Relaxed structures from a DFT study of O on C's site near the interface of SiO2 on the polar faces of 4H-SiC

They can include metastable forms and reference structures, such as a clean host or a free molecule. Learned potentials proposed many of the starting structures, and made any amorphous part.

A periodic cell (C181H16O127Si240, charge +2), relaxed in HSE06:
564
Lattice="10.6704 11.089 0 -11.524 11.089 0 -0.8096 0.6209 25.9901" pbc="T T T"
C 4.061 4.637 0.507
O 3.185 7.855 0.547
C 3.632 15.728 0.506
C -7.931 7.626 0.632
C 0.948 5.294 0.704
C -4.941 6.867 0.708
C 6.123 6.864 0.719
C -2.814 9.03 0.705
C 8.263 9.032 0.708
C -3.562 12.138 0.736
C 7.531 12.141 0.737
C -6.586 12.716 0.654
C 4.508 12.735 0.651
C 0.535 16.394 0.727
C 1.881 2.371 0.772
C -1.095 3.05 0.797
C -1.911 6.071 0.813
C 0.214 8.281 0.789
C -5.789 9.816 0.785
C 5.301 9.839 0.774
C -8.781 10.558 0.769
C 2.322 10.586 0.753
C -0.672 11.205 0.771
C 10.418 11.201 0.775
C 1.458 13.482 0.765
C -1.514 14.144 0.799
C -4.501 14.982 0.784
C 6.604 14.986 0.784
C -2.351 17.159 0.804
C -0.249 19.379 0.81
Si 3.198 14.002 1.241
Si 2.321 16.945 1.176
Si 2.681 5.55 1.288
Si -6.225 8.086 1.339
Si -4.062 10.327 1.278
Si 7.048 10.342 1.284
Si -7.9 13.928 1.261
Si -5.783 16.209 1.323
Si 5.305 16.225 1.3
Si 0.582 3.535 1.409
Si -2.369 4.323 1.403
Si -0.237 6.588 1.448
Si -3.25 7.326 1.356
Si 4.975 8.146 1.366
Si 1.849 8.913 1.358
Si -1.118 9.508 1.382
Si -7.064 11.03 1.373
Si 4.038 11.077 1.373
Si -10.071 11.732 1.396
Si 1.018 11.779 1.392
Si -4.925 13.261 1.365
Si 6.169 13.276 1.363
Si 0.174 14.678 1.397
Si -2.789 15.409 1.398
Si -0.658 17.676 1.444
Si -3.661 18.417 1.366
Si 1.466 19.903 1.353
Si -1.542 20.587 1.387
Si 9.201 12.448 1.511
Si -1.896 12.46 1.507
C 2.745 5.833 3.124
C 2.32 16.932 3.126
C -3.222 7.319 3.234
C -6.222 8.071 3.219
C 4.85 8.069 3.198
C 1.923 8.794 3.203
C -4.062 10.311 3.192
C 7.028 10.314 3.193
C -7.063 11.031 3.246
C 4.034 11.042 3.24
C -4.932 13.238 3.243
C 6.165 13.243 3.241
C -7.906 13.976 3.171
C 3.192 13.99 3.163
C -5.8 16.194 3.203
C 5.298 16.202 3.197
C -3.655 18.407 3.237
C 1.475 19.892 3.236
C 0.612 3.601 3.272
C -2.365 4.357 3.268
C -0.222 6.569 3.287
C -1.094 9.518 3.256
C -10.06 11.751 3.269
C 1.042 11.759 3.261
C -1.923 12.476 3.337
C 9.169 12.474 3.339
C 0.19 14.698 3.269
C -2.792 15.445 3.265
C -0.653 17.66 3.293
C -1.53 20.608 3.263
Si 4.458 6.329 3.832
Si -4.51 8.571 3.84
Si 6.601 8.577 3.842
Si 4.879 14.481 3.85
Si 1.912 15.219 3.828
Si 4.017 17.431 3.828
Si 0.202 1.88 3.936
Si 2.329 4.083 3.852
Si -0.663 4.839 3.903
Si -3.666 5.596 3.861
Si 1.479 7.071 3.855
Si -1.525 7.805 3.894
Si -7.493 9.301 3.873
Si 3.606 9.326 3.874
Si 0.61 10.036 3.881
Si 8.725 10.748 3.909
Si -2.375 10.751 3.904
Si -5.354 11.512 3.87
Si 5.744 11.526 3.871
Si -8.342 12.248 3.872
Si 2.756 12.279 3.864
Si -0.221 12.989 3.93
Si -3.227 13.72 3.899
Si 7.867 13.723 3.9
Si -6.213 14.463 3.858
Si -1.08 15.933 3.9
Si -4.082 16.679 3.866
Si 1.068 18.159 3.857
Si -1.941 18.892 3.897
Si 0.189 21.107 3.89
C 2.341 4.122 5.738
C -3.658 5.596 5.745
C 4.448 6.343 5.717
C 1.494 7.073 5.734
C -4.509 8.565 5.734
C 6.58 8.564 5.728
C -6.215 14.467 5.746
C 4.883 14.47 5.743
C 1.915 15.214 5.733
C -4.086 16.683 5.745
C 4.023 17.432 5.727
C 1.064 18.161 5.747
C 0.197 1.894 5.799
C -0.656 4.848 5.77
C -1.513 7.805 5.766
C -7.493 9.302 5.761
C 3.604 9.305 5.751
C 0.624 10.025 5.764
C -2.373 10.752 5.777
C 8.719 10.752 5.781
C -5.356 11.503 5.754
C 5.74 11.506 5.753
C -8.343 12.258 5.763
C 2.756 12.263 5.757
C -0.227 12.984 5.795
C -3.229 13.719 5.771
C 7.867 13.72 5.772
C -1.084 15.937 5.771
C -1.944 18.895 5.771
C 0.191 21.115 5.777
Si 0.632 3.624 6.39
Si -2.375 4.361 6.378
Si 2.76 5.843 6.387
Si -0.22 6.577 6.374
Si -3.237 7.327 6.365
Si -6.215 8.065 6.375
Si 4.88 8.067 6.375
Si 1.906 8.798 6.393
Si -1.089 9.53 6.4
Si -4.083 10.275 6.4
Si 7.011 10.279 6.4
Si -7.06 11.021 6.398
Si 4.035 11.031 6.395
Si -10.045 11.752 6.413
Si 1.055 11.759 6.406
Si -1.946 12.482 6.39
Si 9.147 12.482 6.393
Si -4.938 13.221 6.384
Si 6.155 13.229 6.383
Si -7.91 13.973 6.398
Si 3.184 13.985 6.391
Si 0.213 14.718 6.385
Si -2.796 15.447 6.378
Si -5.795 16.196 6.365
Si 5.299 16.201 6.364
Si 2.334 16.933 6.387
Si -0.644 17.665 6.376
Si -3.661 18.414 6.366
Si 1.479 19.884 6.395
Si -1.516 20.618 6.406
C -2.367 4.357 8.247
C -0.211 6.582 8.241
C -3.236 7.334 8.234
C -2.795 15.446 8.247
C -5.801 16.202 8.238
C 5.298 16.202 8.241
C -0.64 17.671 8.244
C -3.666 18.423 8.233
C 0.644 3.628 8.257
C 2.758 5.842 8.273
C -6.211 8.064 8.264
C 4.884 8.064 8.258
C -9.191 8.796 8.278
C 1.907 8.796 8.272
C -1.085 9.535 8.277
C -4.083 10.28 8.285
C 7.012 10.279 8.283
C -7.063 11.02 8.286
C 4.033 11.021 8.282
C -10.046 11.758 8.293
C 1.052 11.758 8.287
C -1.948 12.479 8.255
C 9.148 12.479 8.257
C -4.945 13.215 8.258
C 6.152 13.215 8.257
C -7.912 13.973 8.285
C 3.186 13.974 8.282
C 0.217 14.717 8.256
C 2.331 16.931 8.278
C -1.514 20.624 8.282
Si -1.936 6.116 8.825
Si -4.533 14.946 8.836
Si 6.563 14.947 8.837
Si -2.362 17.204 8.825
Si -1.059 3.104 8.852
Si 1.051 5.346 8.913
Si -4.934 6.832 8.89
Si -7.908 7.565 8.919
Si 3.188 7.566 8.917
Si 0.197 8.301 8.902
Si -2.801 9.046 8.904
Si -5.789 9.783 8.925
Si 5.307 9.784 8.923
Si -8.765 10.521 8.92
Si 2.331 10.523 8.916
Si -11.762 11.265 8.912
Si -0.665 11.267 8.909
Si -3.65 12.006 8.919
Si 7.446 12.007 8.919
Si -6.641 12.739 8.945
Si 4.454 12.742 8.942
Si -9.615 13.488 8.929
Si 1.483 13.491 8.926
Si -1.484 14.194 8.851
Si -7.491 15.696 8.92
Si 3.606 15.698 8.92
Si 0.626 16.435 8.913
Si -5.361 17.92 8.889
Si -0.229 19.389 8.904
Si -3.228 20.135 8.905
C -1.044 3.092 10.706
C -1.934 6.121 10.667
C -1.471 14.181 10.705
C -4.542 14.937 10.681
C 6.556 14.936 10.681
C -2.362 17.21 10.668
C 1.052 5.342 10.815
C -4.931 6.83 10.781
C -7.903 7.567 10.819
C 3.193 7.567 10.815
C 0.194 8.295 10.785
C -2.801 9.045 10.793
C -5.788 9.783 10.824
C 5.308 9.783 10.82
C -8.769 10.523 10.802
C 2.327 10.523 10.798
C -11.766 11.274 10.796
C -0.668 11.274 10.794
C -3.646 12.012 10.823
C 7.451 12.011 10.822
C -9.617 13.498 10.827
C 1.481 13.498 10.825
C -7.487 15.698 10.818
C 3.611 15.697 10.82
C 0.625 16.431 10.816
C -5.359 17.919 10.779
C -0.233 19.383 10.788
C -3.23 20.134 10.793
C -6.645 12.739 10.866
C 4.452 12.738 10.864
Si -2.365 4.354 11.09
Si -2.792 15.443 11.09
Si -5.326 5.093 11.388
Si -0.258 6.561 11.396
Si -3.215 7.299 11.388
Si -9.2 8.798 11.42
Si 1.896 8.799 11.417
Si -1.084 9.543 11.394
Si -4.078 10.28 11.441
Si 7.019 10.28 11.439
Si -10.053 11.763 11.408
Si 1.045 11.764 11.407
Si -5.753 16.182 11.387
Si -0.685 17.649 11.397
Si -3.643 18.387 11.387
Si -1.511 20.631 11.395
Si -1.511 1.425 11.455
Si 0.603 3.621 11.457
Si 2.764 5.843 11.453
Si -6.196 8.06 11.466
Si 4.9 8.06 11.463
Si -7.075 10.997 11.482
Si 4.021 10.998 11.48
Si -1.937 12.515 11.454
Si -4.919 13.253 11.451
Si 6.178 13.253 11.45
Si -7.924 13.99 11.501
Si 3.173 13.99 11.501
Si 0.176 14.71 11.457
Si 2.337 16.932 11.454
C -2.358 4.338 12.811
C -2.785 15.426 12.811
C -5.28 5.08 13.263
C -0.286 6.531 13.292
C -3.196 7.268 13.279
C -9.219 8.795 13.291
C 1.878 8.795 13.287
C -1.081 9.557 13.259
C -4.078 10.28 13.326
C 7.019 10.279 13.323
C -10.049 11.766 13.261
C 1.049 11.766 13.26
C -5.707 16.17 13.262
C -0.712 17.619 13.293
C -3.624 18.356 13.277
C -1.508 20.646 13.26
C -1.515 1.452 13.424
C 0.563 3.625 13.405
C 2.784 5.858 13.352
C -6.177 8.055 13.403
C 4.919 8.054 13.4
C -7.078 10.979 13.401
C 4.019 10.979 13.399
C -1.941 12.541 13.424
C -4.903 13.267 13.378
C 6.194 13.267 13.376
C 0.137 14.714 13.405
C 2.358 16.947 13.354
C -7.942 14.011 13.457
C 3.155 14.01 13.458
Si -0.905 4.792 13.841
Si -3.46 5.435 13.787
Si -1.502 7.813 13.843
Si -1.331 15.88 13.841
Si -3.886 16.524 13.787
Si -1.929 18.902 13.841
Si -2.742 2.881 13.87
Si -6.542 6.297 13.918
Si 4.555 6.297 13.917
Si 1.42 7.071 13.89
Si -10.48 10.045 13.881
Si 0.617 10.045 13.879
Si -2.368 10.774 13.926
Si 8.729 10.774 13.925
Si -3.169 13.97 13.87
Si 0.994 18.159 13.893
Si 0.223 1.872 13.99
Si 2.245 4.196 14.038
Si -4.432 8.526 13.96
Si 6.664 8.525 13.957
Si -7.542 9.214 14.034
Si 3.554 9.214 14.03
Si -5.356 11.519 13.966
Si 5.742 11.519 13.963
Si -8.364 12.236 13.959
Si 2.733 12.236 13.959
Si -0.203 12.961 13.989
Si -6.176 14.504 13.957
Si 4.922 14.503 13.957
Si 1.819 15.286 14.04
C -2.378 4.406 15.127
C -2.805 15.495 15.127
H 1.26 7.142 15.337
H 0.834 18.228 15.341
O -6.303 6.16 15.545
O 4.79 6.16 15.544
O -1.556 7.945 15.472
O -10.427 10.214 15.524
O 0.67 10.212 15.522
O -1.985 19.032 15.469
O 0.425 1.656 15.648
O -4.1 8.562 15.589
O 6.993 8.561 15.585
O -7.769 8.937 15.649
O 3.323 8.938 15.646
O -2.359 10.513 15.555
O 8.735 10.513 15.553
O -5.466 11.541 15.581
O 5.633 11.539 15.578
O -8.574 12.119 15.587
O 2.523 12.115 15.588
O -0.002 12.744 15.648
O -6.014 14.718 15.585
O 5.087 14.717 15.585
O 1.989 4.486 15.652
O 1.563 15.576 15.654
Si -2.605 9.005 16.124
Si -3.035 20.092 16.12
H -2.396 4.446 16.212
Si -9.996 11.633 16.213
Si 1.099 11.63 16.213
H -2.823 15.535 16.212
Si -6.343 16.002 16.513
Si 4.757 16.001 16.513
H -0.7 1.765 17.088
Si 2.397 5.137 17.086
O 2.439 6.751 17.082
Si -8.017 8.246 17.111
Si 3.072 8.246 17.106
Si -5.311 11.846 17.145
Si 5.791 11.841 17.141
H -1.13 12.855 17.083
Si 1.973 16.225 17.09
O 2.02 17.84 17.086
O -4.082 12.873 17.325
O 7.021 12.867 17.323
O -7.649 15.66 17.399
O 3.451 15.656 17.397
O -4.831 5.277 17.649
O -5.258 16.366 17.646
O -2.338 8.953 17.693
O 4.46 12.549 17.75
O -2.769 20.037 17.686
O -6.561 8.192 17.797
O 4.526 8.193 17.794
O -9.874 11.496 17.814
O 1.216 11.489 17.815
O -6.643 12.557 17.75
O -5.034 10.415 17.862
O 6.067 10.407 17.855
O -1.511 12.639 17.942
O -1.08 1.556 17.951
O -9.015 9.099 18.061
O 2.073 9.093 18.059
O 1.503 4.597 18.323
O 1.082 15.679 18.324
Si -2.92 13.252 18.378
Si 8.178 13.251 18.38
O -2.386 3.784 18.511
O -2.811 14.873 18.509
Si -5.52 9.079 18.64
Si 5.579 9.07 18.628
O -2.154 6.487 18.703
O -2.569 17.575 18.712
Si -2.702 7.996 18.936
Si -9.62 10.322 18.929
Si 1.481 10.32 18.93
Si -3.134 19.08 18.928
O -4.745 19.158 19.03
O -4.31 8.094 19.055
Si -6.974 13.315 19.146
Si 4.125 13.31 19.142
Si -5.23 5.044 19.242
Si -5.649 16.133 19.241
O -8.534 13.711 19.293
O 2.563 13.691 19.28
O -6.045 14.582 19.419
O 5.049 14.58 19.417
Si -2.415 5.082 19.476
Si -2.832 16.167 19.482
Si 1.881 3.725 19.646
Si 1.458 14.799 19.644
H -6.279 5.943 19.713
O 0.086 10.022 19.682
H -6.699 17.032 19.713
O -0.358 21.114 19.652
O -3.348 12.552 19.777
O 7.747 12.557 19.78
O -6.235 9.566 19.99
O 4.879 9.56 19.987
O -3.886 5.238 20.127
O 2.522 10.657 20.149
O -4.308 16.328 20.126
O 0.529 3.024 20.198
O -8.59 10.665 20.155
O 0.102 14.099 20.186
O -2.021 8.581 20.27
O -6.571 12.263 20.295
O 4.538 12.26 20.294
O -2.485 19.696 20.26
O -1.323 4.868 20.644
Si -7.044 10.772 20.663
Si 4.068 10.768 20.653
O -1.746 15.941 20.65
Si -1.001 9.695 20.824
Si -1.433 20.785 20.807
O 2.417 4.689 20.874
O 2.008 15.743 20.874
Si -0.527 3.613 21.282
O -1.855 10.973 21.318
O 9.253 10.986 21.317
Si -2.849 12.257 21.272
Si 8.252 12.259 21.273
Si -0.942 14.688 21.284
O -1.559 2.471 21.74
O -1.975 13.545 21.739
O 1.089 6.75 21.821
O 0.633 17.786 21.768
O -0.236 9.04 22.115
O -0.667 20.107 22.067
Si 1.641 5.261 22.171
O -6.582 10.685 22.22
O 4.518 10.671 22.215
O -4.17 12.03 22.207
O 6.928 12.029 22.211
Si 1.227 16.33 22.169
O 0.391 4.253 22.486
O -0.016 15.306 22.486
Si 0.191 7.662 22.796
Si -0.229 18.729 22.755
Si 5.624 11.527 23.047
Si -5.471 11.53 23.052
O -1.108 6.8 23.248
O -1.552 17.891 23.22
O 2.511 5.502 23.526
O 2.107 16.569 23.512
O 4.785 12.636 23.846
O -6.297 12.66 23.841
O 0.718 19.013 24.048
O -2.273 4.459 24.126
O 1.123 7.947 24.149
O -2.708 15.565 24.13
O 3.747 14.808 24.244
O -1.341 2.032 24.339
O -6.018 6.009 24.321
O -7.162 8.197 24.285
O -4.415 8.251 24.303
O -8.714 10.123 24.349
O 2.383 10.185 24.34
O 6.155 10.646 24.291
O -4.928 10.662 24.296
O -0.007 11.269 24.343
O -1.771 13.136 24.338
O -7.406 14.789 24.25
O -6.475 17.098 24.324
O -4.869 19.337 24.309
O 3.895 8.187 24.392
O -2.38 10.38 24.358
O -11.1 11.25 24.352
O -8.903 12.679 24.389
O 2.191 12.733 24.378
O -2.818 21.467 24.358
Si -1.516 5.864 24.488
Si -1.935 16.976 24.482
Si -7.858 16.256 24.595
Si 3.26 16.274 24.606
Si 2.424 8.654 24.731
Si -5.781 7.527 24.83
Si 5.321 7.51 24.85
Si -8.661 8.566 24.771
Si -3.785 9.682 24.838
Si 7.31 9.683 24.842
Si -7.442 13.283 24.754
Si 3.667 13.316 24.754
Si -9.6 11.322 24.916
Si 1.481 11.397 24.903
Si -1.479 11.645 24.896
Si 9.632 11.628 24.901
Si -2.309 3.114 25.061
Si -2.735 14.224 25.064
O -0.099 5.632 25.317
O -0.535 16.757 25.31
O -2.525 6.769 25.376
O -4.082 13.242 25.355
O 7.013 13.23 25.355
O -2.974 17.866 25.368
H 0.993 2.994 25.668
H -0.653 8.877 25.687
H -6.632 10.447 25.683
H 4.496 10.473 25.672
H 0.56 14.121 25.662
H -5.28 15.585 25.681
H 5.823 15.594 25.68
H -1.075 19.953 25.706
